Relaxed structures from a DFT study of these cases:
- a 2-atom In cluster on TiN(111), with a full layer of NH in the places of the next N
- a single In adatom on TiN(111), with a full layer of NH in the places of the next N
- a 3-atom In cluster on TiN(111), with a full layer of NH in the places of the next N
- a 4-atom In cluster on TiN(111), with a full layer of NH in the places of the next N

They can include metastable forms and reference structures, such as a clean host or a free molecule. Learned potentials proposed many of the starting structures, and made any amorphous part.

A slab (H12In4N48O12Ti48), relaxed in r2SCAN+rVV10 with the first 48 atoms held:
124
Lattice="10.3475 0 0 -5.1737 8.9612 0 0 0 28.9" pbc="T T F"
O 1.725 0 2
O 6.898 0 2
O -0.862 1.494 2
O 4.311 1.494 2
O 1.725 2.987 2
O 6.898 2.987 2
O -0.862 4.481 2
O 4.311 4.481 2
O -3.449 5.974 2
O 1.725 5.974 2
O -0.862 7.468 2
O 4.311 7.468 2
Ti 3.449 0 2.95
Ti 8.623 0 2.95
Ti 0.862 1.494 2.95
Ti 6.036 1.494 2.95
Ti -1.725 2.987 2.95
Ti 3.449 2.987 2.95
Ti 0.862 4.481 2.95
Ti 6.036 4.481 2.95
Ti -1.725 5.974 2.95
Ti 3.449 5.974 2.95
Ti -4.312 7.468 2.95
Ti 0.862 7.468 2.95
N 0 0 4.17
N 5.174 0 4.17
N 2.587 1.494 4.17
N 7.761 1.494 4.17
N 0 2.987 4.17
N 5.174 2.987 4.17
N -2.587 4.481 4.17
N 2.587 4.481 4.17
N 0 5.974 4.17
N 5.174 5.974 4.17
N -2.587 7.468 4.17
N 2.587 7.468 4.17
Ti 1.725 0 5.389
Ti 6.898 0 5.389
Ti -0.862 1.494 5.389
Ti 4.311 1.494 5.389
Ti 1.725 2.987 5.389
Ti 6.898 2.987 5.389
Ti -0.862 4.481 5.389
Ti 4.311 4.481 5.389
Ti -3.449 5.974 5.389
Ti 1.725 5.974 5.389
Ti -0.862 7.468 5.389
Ti 4.311 7.468 5.389
N 3.446 0.006 6.621
N 0.868 1.494 6.621
N 6.04 1.49 6.614
N -1.721 2.986 6.612
N 3.449 2.987 6.615
N 0.858 4.482 6.614
N 6.034 4.475 6.606
N -1.728 5.977 6.609
N 3.445 5.97 6.606
N -4.31 7.47 6.61
N 0.859 7.471 6.612
N 3.454 8.96 6.609
Ti 10.341 0 7.848
Ti 7.786 1.488 7.844
Ti 5.18 2.974 7.844
Ti 2.572 4.479 7.844
Ti 7.749 4.484 7.826
Ti -0.017 5.993 7.844
Ti 5.171 5.969 7.811
Ti -2.584 7.463 7.848
Ti 2.596 7.459 7.826
Ti 5.163 0 7.863
Ti 2.6 1.517 7.886
Ti 0.005 2.978 7.863
N 6.897 0.007 9.045
N 6.902 2.987 9.032
N -0.856 4.483 9.045
N -3.437 5.972 9.039
N 1.723 5.977 9.032
N 4.304 7.477 9.039
N 1.739 0.024 9.073
N 4.305 1.491 9.08
N 9.483 1.488 9.072
N 1.725 2.981 9.08
N 4.298 4.457 9.05
N -0.866 7.463 9.072
Ti 6.015 1.528 10.213
Ti 8.584 2.993 10.222
Ti 0.902 4.48 10.213
Ti 6.056 4.517 10.217
Ti 3.47 6.01 10.217
Ti 0.886 7.437 10.223
Ti 6.022 7.443 10.171
Ti 0.827 1.501 10.28
Ti 3.447 2.983 10.31
Ti -1.713 5.948 10.293
Ti -1.7 8.935 10.28
Ti 3.42 8.959 10.293
N 7.771 1.517 11.436
N 5.174 2.98 11.443
N 2.581 4.478 11.443
N 7.755 4.469 11.379
N 0.015 5.995 11.436
N 5.178 5.981 11.353
N -2.58 7.453 11.441
N 2.579 7.457 11.379
N 5.158 8.96 11.441
N 5.205 0.019 11.491
N 2.575 1.473 11.534
N 0.001 3.023 11.491
H -0.592 3.615 12.078
H 0.839 8.763 12.079
H 2.182 0.791 12.186
H 7.155 1.761 12.212
H 5.456 3.627 12.184
H 3.001 5.043 12.184
H 0.534 5.583 12.212
H -3.244 7.314 12.203
H 5.367 8.313 12.203
H 7.687 4.481 12.396
H 5.175 5.977 12.372
H 2.624 7.404 12.396
In 9.369 1.272 13.161
In 4.47 1.573 13.191
In 1.713 3.163 13.191
In -0.995 7.256 13.16

A slab (H12In4N48O12Ti48), relaxed in r2SCAN+rVV10 with the first 48 atoms held:
124
Lattice="10.3475 0 0 -5.1737 8.9612 0 0 0 28.9" pbc="T T F"
O 1.725 0 2
O 6.898 0 2
O -0.862 1.494 2
O 4.311 1.494 2
O 1.725 2.987 2
O 6.898 2.987 2
O -0.862 4.481 2
O 4.311 4.481 2
O -3.449 5.974 2
O 1.725 5.974 2
O -0.862 7.468 2
O 4.311 7.468 2
Ti 3.449 0 2.95
Ti 8.623 0 2.95
Ti 0.862 1.494 2.95
Ti 6.036 1.494 2.95
Ti -1.725 2.987 2.95
Ti 3.449 2.987 2.95
Ti 0.862 4.481 2.95
Ti 6.036 4.481 2.95
Ti -1.725 5.974 2.95
Ti 3.449 5.974 2.95
Ti -4.312 7.468 2.95
Ti 0.862 7.468 2.95
N 0 0 4.17
N 5.174 0 4.17
N 2.587 1.494 4.17
N 7.761 1.494 4.17
N 0 2.987 4.17
N 5.174 2.987 4.17
N -2.587 4.481 4.17
N 2.587 4.481 4.17
N 0 5.974 4.17
N 5.174 5.974 4.17
N -2.587 7.468 4.17
N 2.587 7.468 4.17
Ti 1.725 0 5.389
Ti 6.898 0 5.389
Ti -0.862 1.494 5.389
Ti 4.311 1.494 5.389
Ti 1.725 2.987 5.389
Ti 6.898 2.987 5.389
Ti -0.862 4.481 5.389
Ti 4.311 4.481 5.389
Ti -3.449 5.974 5.389
Ti 1.725 5.974 5.389
Ti -0.862 7.468 5.389
Ti 4.311 7.468 5.389
N 3.451 0.002 6.607
N 0.859 1.494 6.607
N 6.031 1.497 6.611
N 3.446 2.994 6.614
N 8.621 2.981 6.611
N 0.866 4.479 6.621
N 6.041 4.482 6.611
N -1.718 5.973 6.614
N 3.448 5.978 6.621
N 0.859 7.465 6.621
N 6.037 7.464 6.607
N 3.444 8.955 6.614
Ti 5.175 0.012 7.845
Ti 2.577 1.491 7.823
Ti 7.745 1.473 7.842
Ti -0.012 2.982 7.846
Ti 5.164 3.008 7.841
Ti -2.564 4.477 7.842
Ti 5.182 5.965 7.845
Ti -2.584 7.476 7.822
Ti -5.169 8.953 7.822
Ti 2.603 4.493 7.873
Ti 0 5.951 7.874
Ti 2.566 7.475 7.874
N 1.724 -0.001 9.033
N 4.316 1.499 9.04
N 9.476 1.494 9.04
N 6.898 2.986 9.042
N 6.9 5.966 9.04
N 6.898 0.005 9.07
N 1.713 3.011 9.058
N -0.868 4.477 9.07
N 4.316 4.477 9.07
N 1.724 5.973 9.086
N 4.294 7.445 9.057
N -0.836 7.463 9.058
Ti 8.652 0.036 10.242
Ti 0.879 1.468 10.215
Ti 6.048 1.48 10.243
Ti 3.466 2.942 10.241
Ti -1.721 3.004 10.243
Ti 6.018 4.474 10.243
Ti -1.772 5.98 10.242
Ti -4.3 7.495 10.215
Ti -1.756 8.957 10.215
Ti 0.826 4.494 10.277
Ti 3.454 5.935 10.277
Ti 0.891 7.49 10.277
N 5.187 0.007 11.447
N 2.577 1.492 11.365
N 7.753 1.468 11.432
N -0.015 2.994 11.446
N 5.154 3.005 11.433
N -2.562 4.486 11.433
N 5.173 5.957 11.447
N -2.584 7.475 11.365
N 5.178 8.952 11.365
N 2.557 4.46 11.509
N -0.004 6.008 11.508
N 2.618 7.452 11.509
H 2.296 3.673 12.106
H -0.554 6.626 12.109
H 3.429 7.609 12.109
H 4.487 0.005 12.193
H 8.132 1.981 12.23
H 0.342 2.388 12.19
H 5.407 2.414 12.228
H 7.148 4.568 12.228
H 5.521 6.567 12.192
H 0.077 0.05 12.379
H 2.59 1.398 12.379
H -2.674 7.515 12.379
In 6.779 0.172 13.163
In -0.959 4.278 13.166
In 4.527 4.497 13.164
In 1.72 5.968 13.225

A slab (H12In4N48O12Ti48), relaxed in r2SCAN+rVV10 with the first 48 atoms held:
124
Lattice="10.3475 0 0 -5.1737 8.9612 0 0 0 28.9" pbc="T T F"
O 1.725 0 2
O 6.898 0 2
O -0.862 1.494 2
O 4.311 1.494 2
O 1.725 2.987 2
O 6.898 2.987 2
O -0.862 4.481 2
O 4.311 4.481 2
O -3.449 5.974 2
O 1.725 5.974 2
O -0.862 7.468 2
O 4.311 7.468 2
Ti 3.449 0 2.95
Ti 8.623 0 2.95
Ti 0.862 1.494 2.95
Ti 6.036 1.494 2.95
Ti -1.725 2.987 2.95
Ti 3.449 2.987 2.95
Ti 0.862 4.481 2.95
Ti 6.036 4.481 2.95
Ti -1.725 5.974 2.95
Ti 3.449 5.974 2.95
Ti -4.312 7.468 2.95
Ti 0.862 7.468 2.95
N 0 0 4.17
N 5.174 0 4.17
N 2.587 1.494 4.17
N 7.761 1.494 4.17
N 0 2.987 4.17
N 5.174 2.987 4.17
N -2.587 4.481 4.17
N 2.587 4.481 4.17
N 0 5.974 4.17
N 5.174 5.974 4.17
N -2.587 7.468 4.17
N 2.587 7.468 4.17
Ti 1.725 0 5.389
Ti 6.898 0 5.389
Ti -0.862 1.494 5.389
Ti 4.311 1.494 5.389
Ti 1.725 2.987 5.389
Ti 6.898 2.987 5.389
Ti -0.862 4.481 5.389
Ti 4.311 4.481 5.389
Ti -3.449 5.974 5.389
Ti 1.725 5.974 5.389
Ti -0.862 7.468 5.389
Ti 4.311 7.468 5.389
N 3.452 0.004 6.614
N 0.862 1.493 6.606
N 6.031 1.493 6.614
N 3.445 2.994 6.609
N 8.618 2.979 6.609
N 0.857 4.481 6.614
N 6.036 4.481 6.606
N -1.722 5.97 6.614
N 3.451 5.979 6.614
N -4.303 7.468 6.609
N 0.862 7.468 6.623
N 3.451 8.957 6.614
Ti 2.58 1.51 7.834
Ti 7.749 1.473 7.842
Ti -0.012 2.973 7.834
Ti 5.162 3.001 7.834
Ti 2.575 4.5 7.842
Ti 7.754 4.463 7.834
Ti 5.191 5.977 7.834
Ti -2.564 7.467 7.842
Ti -5.157 8.958 7.834
Ti 5.171 0.003 7.872
Ti -0.002 5.97 7.872
Ti 2.591 7.467 7.872
N 9.483 1.494 9.043
N 1.726 2.989 9.043
N 6.899 2.985 9.043
N 4.309 4.481 9.043
N -3.449 5.976 9.043
N -3.448 8.959 9.043
N 4.313 1.49 9.052
N -0.861 4.484 9.053
N 1.717 5.987 9.086
N -0.848 7.468 9.086
N 4.307 7.468 9.053
N 1.717 8.948 9.086
Ti 8.65 0.051 10.239
Ti 6.065 1.542 10.237
Ti 3.478 2.939 10.235
Ti -1.696 3.035 10.235
Ti 0.892 4.432 10.237
Ti 3.477 5.923 10.238
Ti -1.782 5.975 10.238
Ti 5.98 7.468 10.235
Ti -1.781 8.96 10.238
Ti 0.863 1.494 10.26
Ti 6.036 4.481 10.26
Ti 0.863 7.467 10.255
N 2.592 1.494 11.373
N -0.003 2.992 11.373
N 5.17 2.982 11.373
N -2.582 4.479 11.373
N 5.172 5.979 11.373
N 5.172 8.956 11.373
N 7.753 1.484 11.475
N 2.58 4.49 11.474
N -2.575 7.468 11.475
N 5.165 0.014 11.552
N -0.009 5.96 11.552
N 2.604 7.468 11.553
H 4.708 0.815 12.002
H -0.466 5.159 12.001
H 3.528 7.465 11.998
H 8.128 2.155 12.152
H 2.958 3.82 12.15
H -3.344 7.468 12.152
H 0.024 0.096 12.386
H 2.493 1.465 12.386
H 0.069 2.919 12.385
H 5.245 3.056 12.385
H 7.667 4.51 12.386
H 5.198 5.879 12.386
In 6.981 0.137 13.063
In 1.806 5.835 13.063
In -1.021 7.467 13.061
In 0.861 7.467 15.555

A slab (H12In4N48O12Ti48, net moment 0.8 μB), relaxed in r2SCAN+rVV10 with the first 48 atoms held:
124
Lattice="10.3475 0 0 -5.1737 8.9612 0 0 0 28.9" pbc="T T F"
O 1.725 0 2
O 6.898 0 2
O -0.862 1.494 2
O 4.311 1.494 2
O 1.725 2.987 2
O 6.898 2.987 2
O -0.862 4.481 2
O 4.311 4.481 2
O -3.449 5.974 2
O 1.725 5.974 2
O -0.862 7.468 2
O 4.311 7.468 2
Ti 3.449 0 2.95
Ti 8.623 0 2.95
Ti 0.862 1.494 2.95
Ti 6.036 1.494 2.95
Ti -1.725 2.987 2.95
Ti 3.449 2.987 2.95
Ti 0.862 4.481 2.95
Ti 6.036 4.481 2.95
Ti -1.725 5.974 2.95
Ti 3.449 5.974 2.95
Ti -4.312 7.468 2.95
Ti 0.862 7.468 2.95
N 0 0 4.17
N 5.174 0 4.17
N 2.587 1.494 4.17
N 7.761 1.494 4.17
N 0 2.987 4.17
N 5.174 2.987 4.17
N -2.587 4.481 4.17
N 2.587 4.481 4.17
N 0 5.974 4.17
N 5.174 5.974 4.17
N -2.587 7.468 4.17
N 2.587 7.468 4.17
Ti 1.725 0 5.389
Ti 6.898 0 5.389
Ti -0.862 1.494 5.389
Ti 4.311 1.494 5.389
Ti 1.725 2.987 5.389
Ti 6.898 2.987 5.389
Ti -0.862 4.481 5.389
Ti 4.311 4.481 5.389
Ti -3.449 5.974 5.389
Ti 1.725 5.974 5.389
Ti -0.862 7.468 5.389
Ti 4.311 7.468 5.389
N 3.452 -0.001 6.619
N 8.626 0 6.61
N 0.868 1.495 6.608
N 6.035 1.493 6.62
N 3.447 2.99 6.61
N 8.622 2.983 6.609
N 0.857 4.485 6.607
N 6.033 4.477 6.609
N -1.726 5.971 6.61
N 3.447 5.979 6.608
N -4.306 7.465 6.607
N 0.86 7.47 6.619
Ti 2.595 1.504 7.845
Ti 7.769 1.479 7.848
Ti 0 2.987 7.825
Ti 5.157 2.987 7.848
Ti 2.576 4.497 7.826
Ti 7.754 4.469 7.829
Ti -0.015 5.968 7.847
Ti 5.174 5.975 7.825
Ti -2.585 7.452 7.847
Ti 2.591 7.481 7.844
Ti -5.154 8.96 7.825
Ti 5.177 0.006 7.879
N 1.729 -0.001 9.043
N -0.858 1.486 9.042
N 1.726 2.994 9.044
N 6.886 2.966 9.05
N 4.303 4.481 9.042
N 1.722 5.978 9.043
N 4.316 7.473 9.044
N 6.906 0.005 9.076
N 4.311 1.502 9.076
N -0.874 4.489 9.053
N -3.437 5.969 9.053
N -0.863 7.467 9.065
Ti 3.425 0.002 10.233
Ti 0.823 1.491 10.228
Ti -1.704 3.021 10.223
Ti 0.868 4.457 10.246
Ti 6.054 4.516 10.224
Ti 3.466 5.939 10.228
Ti 0.876 7.448 10.233
Ti 6.012 7.461 10.246
Ti 6.049 1.516 10.284
Ti 3.434 3.008 10.277
Ti -1.726 5.972 10.316
Ti 3.475 8.959 10.277
N 5.173 0 11.444
N -0.003 2.98 11.351
N 2.571 4.503 11.373
N 7.744 4.452 11.364
N 5.169 5.969 11.351
N -5.146 8.959 11.373
N 2.604 1.493 11.454
N 7.761 1.474 11.459
N 5.156 2.977 11.459
N 0.003 6 11.453
N -2.566 7.483 11.453
N 2.577 7.483 11.454
H 1.882 1.465 12.177
H 8.084 2.095 12.204
H 5.533 3.568 12.204
H 0.611 5.703 12.219
H 2.915 6.843 12.177
H -3.127 7.861 12.219
H -0.368 8.324 12.159
H 10.291 0.006 12.386
H -0.019 3.028 12.367
H 2.62 4.435 12.387
H 7.698 4.372 12.385
H 5.219 5.979 12.367
In 4.217 1.617 13.047
In 1.879 8.94 13.047
In -1.486 6.388 13.378
In -0.145 8.71 15.353

A slab (H12In4N48O12Ti48), relaxed in RPBE with the first 48 atoms held:
124
Lattice="10.3475 0 0 -5.1737 8.9612 0 0 0 28.9" pbc="T T F"
O 1.725 0 2
O 6.898 0 2
O -0.862 1.494 2
O 4.311 1.494 2
O 1.725 2.987 2
O 6.898 2.987 2
O -0.862 4.481 2
O 4.311 4.481 2
O -3.449 5.974 2
O 1.725 5.974 2
O -0.862 7.468 2
O 4.311 7.468 2
Ti 3.449 0 2.95
Ti 8.623 0 2.95
Ti 0.862 1.494 2.95
Ti 6.036 1.494 2.95
Ti -1.725 2.987 2.95
Ti 3.449 2.987 2.95
Ti 0.862 4.481 2.95
Ti 6.036 4.481 2.95
Ti -1.725 5.974 2.95
Ti 3.449 5.974 2.95
Ti -4.312 7.468 2.95
Ti 0.862 7.468 2.95
N 0 0 4.17
N 5.174 0 4.17
N 2.587 1.494 4.17
N 7.761 1.494 4.17
N 0 2.987 4.17
N 5.174 2.987 4.17
N -2.587 4.481 4.17
N 2.587 4.481 4.17
N 0 5.974 4.17
N 5.174 5.974 4.17
N -2.587 7.468 4.17
N 2.587 7.468 4.17
Ti 1.725 0 5.389
Ti 6.898 0 5.389
Ti -0.862 1.494 5.389
Ti 4.311 1.494 5.389
Ti 1.725 2.987 5.389
Ti 6.898 2.987 5.389
Ti -0.862 4.481 5.389
Ti 4.311 4.481 5.389
Ti -3.449 5.974 5.389
Ti 1.725 5.974 5.389
Ti -0.862 7.468 5.389
Ti 4.311 7.468 5.389
N 8.627 -0.001 6.641
N 6.039 1.49 6.647
N -1.72 2.986 6.645
N 3.448 2.986 6.647
N 0.857 4.481 6.647
N 6.034 4.475 6.637
N -1.728 5.978 6.641
N 3.445 5.969 6.637
N -4.31 7.471 6.642
N 0.859 7.472 6.645
N 3.446 0.006 6.654
N 0.869 1.494 6.654
Ti 5.163 0.001 7.919
Ti 10.342 0 7.901
Ti 2.6 1.516 7.942
Ti 7.787 1.488 7.898
Ti 0.006 2.978 7.918
Ti 5.179 2.973 7.897
Ti 2.572 4.479 7.898
Ti 7.749 4.484 7.878
Ti -0.018 5.994 7.898
Ti 5.17 5.968 7.861
Ti -2.584 7.464 7.901
Ti 2.595 7.459 7.878
N 6.897 0.008 9.118
N 9.484 1.488 9.146
N 6.902 2.986 9.103
N -0.855 4.483 9.118
N 4.296 4.453 9.123
N -3.434 5.973 9.109
N 1.722 5.977 9.104
N -0.867 7.464 9.146
N 4.303 7.48 9.109
N 1.739 0.025 9.151
N 4.303 1.491 9.159
N 1.726 2.978 9.159
Ti 6.012 1.529 10.309
Ti 8.584 2.992 10.315
Ti 0.905 4.478 10.309
Ti 6.056 4.519 10.298
Ti 3.473 6.011 10.298
Ti 0.886 7.436 10.315
Ti 6.021 7.442 10.255
Ti 8.593 0.002 10.392
Ti 0.822 1.501 10.386
Ti 3.446 2.982 10.421
Ti -1.709 5.949 10.392
Ti -1.698 8.93 10.386
N 7.752 4.47 11.493
N 5.178 5.982 11.463
N 2.581 7.455 11.493
N 5.206 0.021 11.616
N 7.77 1.52 11.558
N 0.002 3.026 11.616
N 5.177 2.986 11.568
N 2.584 4.482 11.568
N 0.018 5.996 11.558
N -2.583 7.449 11.564
N 5.156 8.955 11.564
N 2.573 1.469 11.656
H -0.622 3.608 12.19
H 0.848 8.733 12.19
H 2.179 0.787 12.313
H 7.143 1.766 12.332
H 5.464 3.65 12.297
H 3.016 5.063 12.297
H 0.545 5.575 12.331
H -3.263 7.303 12.318
H 5.368 8.292 12.317
H 7.673 4.482 12.514
H 5.175 5.976 12.487
H 2.632 7.392 12.514
In 9.351 1.236 13.373
In 4.499 1.581 13.398
In 1.707 3.193 13.398
In -1.019 7.222 13.372

A slab (H12In4N48O12Ti48), relaxed in PBEsol with the first 48 atoms held:
124
Lattice="10.3475 0 0 -5.1737 8.9612 0 0 0 28.9" pbc="T T F"
O 1.725 0 2
O 6.898 0 2
O -0.862 1.494 2
O 4.311 1.494 2
O 1.725 2.987 2
O 6.898 2.987 2
O -0.862 4.481 2
O 4.311 4.481 2
O -3.449 5.974 2
O 1.725 5.974 2
O -0.862 7.468 2
O 4.311 7.468 2
Ti 3.449 0 2.95
Ti 8.623 0 2.95
Ti 0.862 1.494 2.95
Ti 6.036 1.494 2.95
Ti -1.725 2.987 2.95
Ti 3.449 2.987 2.95
Ti 0.862 4.481 2.95
Ti 6.036 4.481 2.95
Ti -1.725 5.974 2.95
Ti 3.449 5.974 2.95
Ti -4.312 7.468 2.95
Ti 0.862 7.468 2.95
N 0 0 4.17
N 5.174 0 4.17
N 2.587 1.494 4.17
N 7.761 1.494 4.17
N 0 2.987 4.17
N 5.174 2.987 4.17
N -2.587 4.481 4.17
N 2.587 4.481 4.17
N 0 5.974 4.17
N 5.174 5.974 4.17
N -2.587 7.468 4.17
N 2.587 7.468 4.17
Ti 1.725 0 5.389
Ti 6.898 0 5.389
Ti -0.862 1.494 5.389
Ti 4.311 1.494 5.389
Ti 1.725 2.987 5.389
Ti 6.898 2.987 5.389
Ti -0.862 4.481 5.389
Ti 4.311 4.481 5.389
Ti -3.449 5.974 5.389
Ti 1.725 5.974 5.389
Ti -0.862 7.468 5.389
Ti 4.311 7.468 5.389
N 3.446 0.005 6.609
N 8.627 -0.001 6.597
N 0.868 1.493 6.609
N 6.039 1.49 6.602
N -1.721 2.987 6.6
N 3.449 2.986 6.603
N 0.858 4.482 6.602
N 6.034 4.475 6.595
N -1.728 5.977 6.597
N 3.446 5.97 6.595
N -4.31 7.471 6.598
N 0.86 7.471 6.6
Ti 5.164 0 7.841
Ti 10.341 0.001 7.828
Ti 7.784 1.488 7.824
Ti 0.005 2.978 7.841
Ti 5.178 2.975 7.824
Ti 2.574 4.479 7.824
Ti 7.75 4.485 7.807
Ti -0.016 5.992 7.824
Ti 5.17 5.968 7.793
Ti -2.584 7.463 7.828
Ti 2.595 7.461 7.807
Ti 2.599 1.515 7.863
N 1.738 0.023 9.041
N 6.896 0.007 9.012
N 4.305 1.491 9.048
N 9.482 1.489 9.039
N 1.726 2.98 9.048
N 6.9 2.989 9
N -0.856 4.482 9.012
N 4.298 4.457 9.021
N -3.436 5.972 9.008
N 1.725 5.977 9
N -0.865 7.462 9.039
N 4.303 7.478 9.008
Ti 6.021 7.441 10.128
Ti 0.824 1.501 10.237
Ti 6.015 1.528 10.169
Ti 8.582 2.993 10.18
Ti 0.902 4.48 10.17
Ti 6.056 4.518 10.175
Ti 3.471 6.011 10.175
Ti 0.888 7.436 10.18
Ti -1.699 8.932 10.237
Ti 8.592 -0.001 10.25
Ti 3.447 2.984 10.269
Ti -1.71 5.947 10.251
N 7.758 4.469 11.339
N 5.179 5.983 11.316
N 2.578 7.46 11.339
N 5.205 0.018 11.44
N 7.766 1.518 11.392
N 0 3.024 11.44
N 5.173 2.979 11.399
N 2.58 4.476 11.399
N 0.018 5.991 11.392
N -2.581 7.455 11.395
N 5.159 8.96 11.396
N 2.572 1.468 11.481
H -0.605 3.635 12.019
H 0.863 8.762 12.02
H 2.168 0.768 12.129
H 5.462 3.636 12.144
H 3.006 5.054 12.144
H 7.14 1.765 12.176
H 0.546 5.572 12.176
H -3.256 7.304 12.162
H 5.364 8.299 12.162
H 5.176 5.977 12.343
H 7.689 4.487 12.365
H 2.628 7.41 12.365
In 9.381 1.288 13.104
In 4.455 1.565 13.134
In 1.714 3.147 13.133
In -0.988 7.274 13.104

A slab (H12In4N48O12Ti48), relaxed in RPBE with the first 48 atoms held:
124
Lattice="10.3475 0 0 -5.1737 8.9612 0 0 0 28.9" pbc="T T F"
O 1.725 0 2
O 6.898 0 2
O -0.862 1.494 2
O 4.311 1.494 2
O 1.725 2.987 2
O 6.898 2.987 2
O -0.862 4.481 2
O 4.311 4.481 2
O -3.449 5.974 2
O 1.725 5.974 2
O -0.862 7.468 2
O 4.311 7.468 2
Ti 3.449 0 2.95
Ti 8.623 0 2.95
Ti 0.862 1.494 2.95
Ti 6.036 1.494 2.95
Ti -1.725 2.987 2.95
Ti 3.449 2.987 2.95
Ti 0.862 4.481 2.95
Ti 6.036 4.481 2.95
Ti -1.725 5.974 2.95
Ti 3.449 5.974 2.95
Ti -4.312 7.468 2.95
Ti 0.862 7.468 2.95
N 0 0 4.17
N 5.174 0 4.17
N 2.587 1.494 4.17
N 7.761 1.494 4.17
N 0 2.987 4.17
N 5.174 2.987 4.17
N -2.587 4.481 4.17
N 2.587 4.481 4.17
N 0 5.974 4.17
N 5.174 5.974 4.17
N -2.587 7.468 4.17
N 2.587 7.468 4.17
Ti 1.725 0 5.389
Ti 6.898 0 5.389
Ti -0.862 1.494 5.389
Ti 4.311 1.494 5.389
Ti 1.725 2.987 5.389
Ti 6.898 2.987 5.389
Ti -0.862 4.481 5.389
Ti 4.311 4.481 5.389
Ti -3.449 5.974 5.389
Ti 1.725 5.974 5.389
Ti -0.862 7.468 5.389
Ti 4.311 7.468 5.389
N 3.453 0.003 6.647
N 0.862 1.494 6.638
N 6.031 1.492 6.647
N 3.445 2.995 6.642
N 8.619 2.98 6.642
N 0.858 4.483 6.647
N 6.036 4.481 6.638
N -1.72 5.971 6.647
N 3.45 5.979 6.647
N -4.303 7.468 6.642
N 3.45 8.956 6.647
N 0.862 7.468 6.657
Ti 5.172 0.003 7.93
Ti 2.581 1.51 7.887
Ti 7.749 1.473 7.896
Ti -0.012 2.974 7.886
Ti 5.162 3.001 7.886
Ti 2.575 4.502 7.896
Ti 7.755 4.464 7.886
Ti -0.002 5.971 7.929
Ti 5.191 5.978 7.886
Ti -2.563 7.468 7.896
Ti 2.59 7.468 7.93
Ti -5.156 8.958 7.886
N 4.314 1.488 9.127
N 9.481 1.493 9.114
N 1.726 2.991 9.114
N 6.899 2.983 9.114
N -0.859 4.486 9.126
N 4.307 4.482 9.114
N -3.446 5.977 9.114
N 4.305 7.468 9.126
N -3.446 8.958 9.114
N 1.716 5.99 9.166
N -0.844 7.468 9.166
N 1.716 8.946 9.166
Ti 8.646 0.054 10.34
Ti 0.862 1.494 10.341
Ti 6.07 1.54 10.339
Ti 3.479 2.936 10.322
Ti -1.694 3.039 10.321
Ti 0.897 4.434 10.339
Ti 6.036 4.481 10.341
Ti 3.472 5.921 10.34
Ti -1.782 5.981 10.339
Ti 5.977 7.468 10.321
Ti -1.782 8.955 10.34
Ti 0.863 7.468 10.378
N 2.59 1.494 11.488
N -0.002 2.99 11.487
N 5.172 2.985 11.488
N -2.584 4.48 11.488
N 5.173 5.978 11.488
N 5.173 8.958 11.488
N 7.758 1.489 11.599
N 2.583 4.487 11.6
N -2.581 7.468 11.6
N 5.166 0.013 11.694
N -0.009 5.959 11.692
N 2.604 7.468 11.694
H 4.697 0.828 12.116
H -0.478 5.143 12.11
H 3.545 7.466 12.113
H 8.149 2.176 12.259
H 2.976 3.801 12.26
H -3.371 7.467 12.26
H 0.033 0.1 12.505
H 2.484 1.472 12.505
H 0.07 2.909 12.504
H 5.244 3.066 12.505
H 7.659 4.504 12.505
H 5.207 5.874 12.505
In 6.995 0.162 13.267
In 1.818 5.813 13.271
In -1.049 7.466 13.268
In 0.859 7.481 15.863
